We ran r²SCAN+D3(BJ) on an In_Sc center in ScRbGeBr6 (space group P312) (1 in 6) (remark: doubtful: it includes the strain energy of another functional's geometry) and found that its ΔE_sub is 3.90 eV. We ran r²SCAN+SOC on a Pb_Nb center (5-fold site) in Nb4BaO6 (space group P4/mmm) (1 in 16) and found that its ΔE_sub is 5.38 eV. We ran PET-OMat-S+D3(BJ) (machine-learned potential) on a Sn_Ga center in Al3GaAs2Sb2 (space group P-4m2) (1 in 4) and found that its ΔE_sub is 0.71 eV. When a Se_Te center in GaAgSTe (space group I2_12_12_1) (1 in 8) is calculated with DFT (r2SCAN), the ΔE_sub is -0.48 eV. When a Sn_Sb center in K4Cu2SbBi (space group Amm2) (1 in 4) is calculated with DFT (PBEsol) (remark: doubtful), the ΔE_sub is 1.27 eV. We ran DFT (r2SCAN) on Fe substituting for Ni (next to 1 Co, 1 Ge, 7 Ni and 4 Si) in CoNi7Si2Ge2 (space group Pm) (1 in 14) and found that its ΔE_sub is 1.04 eV. When a Ta_Ge center in half-Heusler PtTiGe (1 in 8) is calculated with hybrid DFT (HSE06) (remark: doubtful: it includes the strain energy of another functional's geometry), the ΔE_sub is 3.79 eV. When a S_N center (site 2 of 3) in Zr4Hf3N7 (space group R3) (1 in 14) is calculated with r²SCAN+rVV10 (remark: doubtful), the ΔE_sub is 2.45 eV. When La substituting for Nb (next to 5 Au and 9 Nb) in Nb3Au2 (space group I4/mmm) (1 in 15) is calculated with vdW-DF (remark: doubtful: it includes the strain energy of another functional's geometry), the ΔE_sub is 0.94 eV. We ran rVV10 on Br substituting for S (site 2 of 2) in Hf3TiS4Se4 (space group P-3m1) (1 in 12) and found that its ΔE_sub is 0.28 eV. We ran hybrid DFT (HSE06) on a Zn_Cd center in Cd2MgO3 (space group Cmc2_1) (1 in 12) (remark: doubtful: it includes the strain energy of another functional's geometry) and found that its ΔE_sub is -0.86 eV. When Sb substituting for Sn (site 3 of 5) in SiSn (space group C2) (1 in 15) is calculated with SevenNet-l3i5 (machine-learned potential), the ΔE_sub is 0.25 eV. We ran MACE-MPA-0 (machine-learned potential) on Os substituting for Ru in EuRu2P2 (space group I4/mmm) (1 in 10) and found that its ΔE_sub is 0.67 eV. When an O_F center in MnTl2MgF6 (space group Fm-3m) (1 in 18) is calculated with DFT (PBEsol), the ΔE_sub is 1.79 eV. We ran DFT (r2SCAN) on a Fe_Cu center in CuNiRu2 (space group P4/mmm) (1 in 9) (remark: doubtful: the cells may be in different spin or electronic states, so their differences needn't come from the stated change) and found that its ΔE_sub is -0.55 eV. When a Mn_Co center (next to 2 Co, 4 Cr and 6 Hf) in CoCrHf (space group Amm2) (1 in 12) is calculated with DFT (PBEsol), the ΔE_sub is 0.15 eV. When a Ge_Sn center in A15 SnV3 (space group Pm-3n) (1 in 8) is calculated with DFT-LDA (remark: doubtful: it includes the strain energy of another functional's geometry), the ΔE_sub is -1.19 eV. We ran DFT-LDA on Co substituting for Ni in Ca2Ni6GeC (space group R-3m) (1 in 24) (remark: doubtful: it includes the strain energy of another functional's geometry) and found that its ΔE_sub is 0.39 eV. When a W_Mo center in MoV3 (space group Fm-3m) (1 in 8) is calculated with DFT (r2SCAN), the ΔE_sub is 0.09 eV. When Sc substituting for Y in YIrGa (space group Pnma) (1 in 8) is calculated with r²SCAN+SOC (remark: doubtful: it includes the strain energy of another functional's geometry), the ΔE_sub is 0.15 eV. When a Pb_Sr center (12-fold site) in Ruddlesden–Popper Ti2Sr3O7 (1 in 12) is calculated with r²SCAN+rVV10 (remark: doubtful: it includes the strain energy of another functional's geometry), the ΔE_sub is 4.70 eV. When an O_F center in a sheet of AcFBrI (1 in 9) is calculated with DFT (PBEsol), the ΔE_sub is 2.84 eV. When an Al_Ti center (6-fold site) in alpha-Ti3C2Si (1 in 24) is calculated with PET-OMAD-S (machine-learned potential), the ΔE_sub is 2.83 eV. We ran DFT (r2SCAN) on a Co_Mn center (site 1 of 2) in NiFeMn2 (space group I-4m2) (1 in 16) and found that its ΔE_sub is -0.64 eV. When a Bi_Zr center in ZrHf3S7Te (space group P3m1) (1 in 4) is calculated with PET-OMat-S (machine-learned potential) (remark: doubtful: it includes the strain energy of another functional's geometry), the ΔE_sub is 3.85 eV. When a Cd_In center (site 6 of 7) in In7P4As2Sb (space group Imm2) (1 in 14) is calculated with DFT (r2SCAN), the ΔE_sub is 0.92 eV. When a Ti_Sc center in AgScBa2O4 (space group P4/mmm) (1 in 4) is calculated with hybrid DFT (HSE06) (remark: doubtful: it includes the strain energy of another functional's geometry), the ΔE_sub is 1.05 eV. When a Cd_Mg center in cubic magnesium dioxide (1 in 16) is calculated with OFR2 (remark: doubtful: it includes the strain energy of another functional's geometry), the ΔE_sub is 3.84 eV. We ran PET-MAD-S 1.6 (machine-learned potential) on a Hf_Ta center in MoNbTaP3 (space group P3m1) (1 in 4) and found that its ΔE_sub is -0.60 eV. We ran MACE-MPA-0 (machine-learned potential) on a Rh_Hf center in HfO2 (hafnium(IV) oxide) (space group P4_2/nmc) (1 in 8) and found that its ΔE_sub is 9.69 eV. We ran hybrid DFT (HSE06) on a S_Se center (next to 3 Ba and 3 La) in La2BaSe3 (space group P-3m1) (1 in 12) and found that its ΔE_sub is -0.11 eV. We ran vdW-DF-cx on a Ga_Al center in AlRhRuTi (space group F-43m) (1 in 8) (remark: doubtful: it includes the strain energy of another functional's geometry) and found that its ΔE_sub is 0.50 eV.